First-principles data

Task: estimate the PBEsol+DMFT result for a (100) film of Al2 Ga2 Mn3 (about 8 Å thick (on the ordered crystal's own axes)).
Answer: calculated band gap 0.00 eV

Q: What does LAK give for the (101̄1) trigonal Ce1 Li2 N2 surface in #164 (10.7 Å film) (remark: doubtful: it includes the strain energy of another functional's geometry)?
A: The E_surf is 0.68 J/m^2.

Task: estimate the DFT-HSE06 result for the (110) tetragonal Au4 Cu5 Ni1 surface in #123 (7.9 Å film).
Answer: vacuum work function 4.75 eV

As measured, Ge2 Hf3 (P4/mbm) has a = 7.06, c = 3.72 Å (U3Si2 type).
Q: What does DFT-r2SCAN give for tetragonal Ge2 Hf3 in #127?
A: The length of lattice vector a is 7.115 Å, the length of lattice vector c is 3.702 Å, the ρ_calc is 12.06 g/cm^3, the ⟨d_NN⟩ is 2.701 Å and the closest atom–atom distance is 2.630 Å.

Q: What does r2SCAN+D3(BJ)-ATM+SOC give for the (110) monoclinic Bi1 C4 Y8 surface in #12 (10.4 Å film)?
A: The average DOS within approximately ±0.2 eV of the Fermi level is 0.720 states/eV per atom.

Q: What does DFT (LDA) give for the (100) tetragonal Ca1 Si4 Sr1 surface in #119 (8.6 Å film)?
A: The calculated band gap is 0.00 eV.

Q: What does PET-OMat-S (machine-learned potential) give for the (001) surface of Ti2Sn in Pnma (12.8 Å film)?
A: The E_surf is 1.68 J/m^2.

Task: estimate the DFT-r2SCAN result for the (001) orthorhombic Au5 In1 Pd6 surface in #71 (12.5 Å film).
Answer: E_surf 1.32 J/m^2